La2ScAu in P4mm; SCAN (remark: doubtful: it relaxed to a cell whose proportions differ from the given one's by over 8%); volume per atom: 29 Å³ per atom
LaSbS2F2 in Pmn2_1, +0.75% biaxial strain in the (001) plane; HSE06; computed band gap: 2.5 eV
W2TaVC4 in R-3m; LDA (remark: doubtful: it includes the strain energy of another functional's geometry); enthalpy of formation: -0.2 eV/atom
MnCuGa in P6_3/mmc, +0.8% biaxial strain in the (11-20) plane; HSEsol; computed band gap: 0.0 eV
Mg2Pd3Ga in P-3m1; PBEsol; incompressibility: 125 GPa
CrW2 in C2/m; PBEsol; elastic Debye temperature θ_D: 391.3 K
LiSrP in P4/nmm; PBEsol; elastic Debye temperature θ_D: 379.0 K
La2Ge2Se in R-3m; PET-OMAD-S (machine-learned potential); lowest zone-center optical phonon frequency (negative if imaginary): 80.69 cm^-1
Hf4NbMoC6 in C2/m; r2SCAN; density of states N(E) averaged over approximately E_F ± 0.4 eV: 0.247 states/eV per atom
TiFe2Co2Au in Imm2, +2% biaxial strain in the (001) plane; EAM (force field); E_strained − E_unstrained: 7.645 meV per atom; mean biaxial stress (tension positive): 4.475 GPa
Sc3CdGa2 in P4/mmm; r2SCAN; density of states N(E) averaged over approximately E_F ± 0.2 eV: 0.555 states/eV per atom
MnFeInGa in Pmmm, -3% biaxial strain in the (010) plane; LDA; magnetic moment: 1.4 Bohr magnetons per atom